{"compound": "NdNiGe2 (neodymium nickel germanide)", "space_group": "No. 63", "method": "r²SCAN", "interband contribution to ε_2 at 3 eV": 13, "interband contribution to ε_2 at 5 eV": 11}
{"compound": "RuSn4", "space_group": "I4/mmm", "method": "r²SCAN", "interband contribution to ε_2 at 3 eV": 24, "interband contribution to ε_2 at 5 eV": 7.5}
{"compound": "Ba2RhBi6 intermetallic", "space_group": "No. 164", "method": "r²SCAN+rVV10", "interband contribution to ε_2 at 0.5 eV": 83, "interband contribution to ε_2 at 0.75 eV": 57, "interband contribution to ε_2 at 1 eV": 34, "interband contribution to ε_2 at 1.25 eV": 31, "interband contribution to ε_2 at 1.5 eV": 26, "interband contribution to ε_2 at 2 eV": 22}
{"compound": "HfZrRh2 intermetallic", "space_group": "No. 38", "method": "r²SCAN", "interband contribution to ε_2 at 0.5 eV": 72, "interband contribution to ε_2 at 0.75 eV": 43, "interband contribution to ε_2 at 1 eV": 26, "interband contribution to ε_2 at 1.25 eV": 19, "interband contribution to ε_2 at 1.5 eV": 20, "interband contribution to ε_2 at 2 eV": 23}
{"compound": "simple cubic Bi", "method": "r²SCAN+rVV10", "interband contribution to ε_2 at 0.5 eV": 15, "interband contribution to ε_2 at 0.75 eV": 3.6, "interband contribution to ε_2 at 1 eV": 1.5, "interband contribution to ε_2 at 1.25 eV": 0.75, "interband contribution to ε_2 at 1.5 eV": 0.43, "interband contribution to ε_2 at 2 eV": 0.19}
{"compound": "Zr2Ir3Si4", "space_group": "Cmce", "method": "r²SCAN", "interband contribution to ε_2 at 3 eV": 12, "interband contribution to ε_2 at 5 eV": 11}
{"compound": "CeNi2P2", "space_group": "I4/mmm", "method": "r²SCAN", "interband contribution to ε_2 at 3 eV": 11, "interband contribution to ε_2 at 5 eV": 10}
{"compound": "Ni4As", "space_group": "I4/m", "method": "r²SCAN", "interband contribution to ε_2 at 3 eV": 10, "interband contribution to ε_2 at 5 eV": 7.2}
{"compound": "YRuZn2 intermetallic", "space_group": "No. 62", "method": "r²SCAN", "interband contribution to ε_2 at 3 eV": 15, "interband contribution to ε_2 at 5 eV": 6.0}
{"compound": "SmPd2Ge (samarium palladium germanide)", "space_group": "No. 62", "method": "r²SCAN", "interband contribution to ε_2 at 0.5 eV": 49, "interband contribution to ε_2 at 0.75 eV": 35, "interband contribution to ε_2 at 1 eV": 30, "interband contribution to ε_2 at 1.25 eV": 27, "interband contribution to ε_2 at 1.5 eV": 25, "interband contribution to ε_2 at 2 eV": 23}
{"compound": "Zr2CrFe3", "space_group": "P63/mmc", "method": "r²SCAN", "interband contribution to ε_2 at 3 eV": 19, "interband contribution to ε_2 at 5 eV": 9.0}
{"compound": "Au8In2Sb", "space_group": "C2/m", "method": "r²SCAN", "interband contribution to ε_2 at 3 eV": 8.1, "interband contribution to ε_2 at 5 eV": 4.8}
{"compound": "Sc6C2Bi3", "space_group": "No. 139", "method": "r²SCAN", "interband contribution to ε_2 at 3 eV": 17, "interband contribution to ε_2 at 5 eV": 8.1}
{"compound": "NbPd2Zn3 intermetallic", "space_group": "No. 123", "method": "r²SCAN", "interband contribution to ε_2 at 0.5 eV": 46, "interband contribution to ε_2 at 0.75 eV": 41, "interband contribution to ε_2 at 1 eV": 47, "interband contribution to ε_2 at 1.25 eV": 38, "interband contribution to ε_2 at 1.5 eV": 27, "interband contribution to ε_2 at 2 eV": 17}
{"compound": "TaNb2Pd intermetallic", "space_group": "No. 99", "method": "r²SCAN", "interband contribution to ε_2 at 3 eV": 14, "interband contribution to ε_2 at 5 eV": 15}
{"compound": "Ti4WRu5 intermetallic", "space_group": "No. 123", "method": "r²SCAN", "interband contribution to ε_2 at 0.5 eV": 45, "interband contribution to ε_2 at 0.75 eV": 35, "interband contribution to ε_2 at 1 eV": 36, "interband contribution to ε_2 at 1.25 eV": 26, "interband contribution to ε_2 at 1.5 eV": 27, "interband contribution to ε_2 at 2 eV": 33}
{"compound": "Pd12AlBi3 intermetallic", "space_group": "No. 123", "method": "r²SCAN", "interband contribution to ε_2 at 0.5 eV": 34, "interband contribution to ε_2 at 0.75 eV": 33, "interband contribution to ε_2 at 1 eV": 44, "interband contribution to ε_2 at 1.25 eV": 37, "interband contribution to ε_2 at 1.5 eV": 37, "interband contribution to ε_2 at 2 eV": 36}
{"compound": "Y2Au3Ga intermetallic", "space_group": "No. 25", "method": "r²SCAN", "interband contribution to ε_2 at 0.5 eV": 78, "interband contribution to ε_2 at 0.75 eV": 54, "interband contribution to ε_2 at 1 eV": 41, "interband contribution to ε_2 at 1.25 eV": 25, "interband contribution to ε_2 at 1.5 eV": 16, "interband contribution to ε_2 at 2 eV": 11}
{"compound": "Sn4Bi2P", "space_group": "R-3m", "method": "r²SCAN+rVV10", "interband contribution to ε_2 at 0.5 eV": 104, "interband contribution to ε_2 at 0.75 eV": 116, "interband contribution to ε_2 at 1 eV": 128, "interband contribution to ε_2 at 1.25 eV": 94, "interband contribution to ε_2 at 1.5 eV": 55, "interband contribution to ε_2 at 2 eV": 25}
{"compound": "BaRu2C2 (barium ruthenium carbide)", "space_group": "No. 70", "method": "r²SCAN", "interband contribution to ε_2 at 0.5 eV": 38, "interband contribution to ε_2 at 0.75 eV": 16, "interband contribution to ε_2 at 1 eV": 16, "interband contribution to ε_2 at 1.25 eV": 16, "interband contribution to ε_2 at 1.5 eV": 16, "interband contribution to ε_2 at 2 eV": 16}
{"compound": "Ti3RhP2 (titanium rhodium phosphide)", "space_group": "No. 115", "method": "r²SCAN", "interband contribution to ε_2 at 0.5 eV": 68, "interband contribution to ε_2 at 0.75 eV": 46, "interband contribution to ε_2 at 1 eV": 43, "interband contribution to ε_2 at 1.25 eV": 41, "interband contribution to ε_2 at 1.5 eV": 30, "interband contribution to ε_2 at 2 eV": 24}
{"compound": "VCrCoIr", "space_group": "Pmmm", "method": "r²SCAN", "interband contribution to ε_2 at 0.5 eV": 61, "interband contribution to ε_2 at 0.75 eV": 51, "interband contribution to ε_2 at 1 eV": 49, "interband contribution to ε_2 at 1.25 eV": 49, "interband contribution to ε_2 at 1.5 eV": 46, "interband contribution to ε_2 at 2 eV": 36}
{"compound": "BaB6 (barium boride)", "space_group": "No. 221", "method": "r²SCAN", "interband contribution to ε_2 at 3 eV": 5.5, "interband contribution to ε_2 at 5 eV": 7.4}
{"compound": "Zr3NiRh2Ga3 intermetallic", "space_group": "No. 189", "method": "r²SCAN", "interband contribution to ε_2 at 0.5 eV": 42, "interband contribution to ε_2 at 0.75 eV": 17, "interband contribution to ε_2 at 1 eV": 24, "interband contribution to ε_2 at 1.25 eV": 32, "interband contribution to ε_2 at 1.5 eV": 30, "interband contribution to ε_2 at 2 eV": 27}
{"compound": "TiMoAs2", "space_group": "P-3m1", "method": "r²SCAN", "interband contribution to ε_2 at 3 eV": 14, "interband contribution to ε_2 at 5 eV": 12}
{"compound": "SrNi4As2 (strontium nickel arsenide)", "space_group": "No. 166", "method": "r²SCAN", "interband contribution to ε_2 at 3 eV": 6.8, "interband contribution to ε_2 at 5 eV": 6.8}
{"compound": "NiTiSnSe3 (nickel titanium tin selenide)", "space_group": "No. 11", "method": "r²SCAN+rVV10", "interband contribution to ε_2 at 3 eV": 12, "interband contribution to ε_2 at 5 eV": 8.7}
{"compound": "La2AgAl2 intermetallic", "space_group": "No. 12", "method": "r²SCAN", "interband contribution to ε_2 at 0.5 eV": 68, "interband contribution to ε_2 at 0.75 eV": 46, "interband contribution to ε_2 at 1 eV": 35, "interband contribution to ε_2 at 1.25 eV": 28, "interband contribution to ε_2 at 1.5 eV": 23, "interband contribution to ε_2 at 2 eV": 20}
{"compound": "InGa2Te4 (indium gallium telluride)", "space_group": "No. 121", "method": "r²SCAN+rVV10", "interband contribution to ε_2 at 3 eV": 9.4, "interband contribution to ε_2 at 5 eV": 11}
{"compound": "RbPtP", "space_group": "P-6m2", "method": "r²SCAN+rVV10", "interband contribution to ε_2 at 3 eV": 1.7, "interband contribution to ε_2 at 5 eV": 3.4}
{"compound": "Fe3GeTe2", "space_group": "No. 194", "method": "r²SCAN+rVV10", "interband contribution to ε_2 at 3 eV": 9.0, "interband contribution to ε_2 at 5 eV": 7.4}
{"compound": "LaPtIn intermetallic", "space_group": "No. 189", "method": "r²SCAN", "interband contribution to ε_2 at 0.5 eV": 67, "interband contribution to ε_2 at 0.75 eV": 29, "interband contribution to ε_2 at 1 eV": 18, "interband contribution to ε_2 at 1.25 eV": 20, "interband contribution to ε_2 at 1.5 eV": 27, "interband contribution to ε_2 at 2 eV": 18}